Mg4NiRh (space group I422); DFT-r2SCAN; mass density 4.07 g/cm^3; formation energy ΔE_cp relative to the most competing phases 14 meV per atom; energy of cohesion 3.08 eV atom⁻¹; DOS(E_F) 0.37 per eV per atom
NaMnO2 (space group C2/c); r2SCANh; calculated energy gap 2.31 eV
Ge2Pd2Rb (space group I4/mmm); DFT-r2SCAN; G 10 GPa; Young modulus 26 GPa
O3-type sodium thiochromite; r2SCAN+rVV10; mass density 3.28 g/cm^3; formation energy ΔE_cp relative to the most competing phases -111 meV per atom; energy of cohesion 4.04 eV atom⁻¹ [experiment: density 3.3 g/cm³ (caswellsilverite, calculated from cell, X-ray)]
BMgRh6Ti (space group F-43m); DFT-r2SCAN; E_form -0.56 eV atom⁻¹
PbPdTe (space group P2_13); r2SCAN+rVV10; bulk modulus K 80 GPa
CrFeH2O4 (space group Cc); a study of an altermagnet's splitting in HSE06 (with r2SCAN+U's k-mesh correction) (remark: from a coarse k-mesh); average altermagnetic spin splitting (HSE06) 0.044 eV
FeSi2S5 (space group C2221); DFT-r2SCAN; average volume per atom 21.4 Å3/atom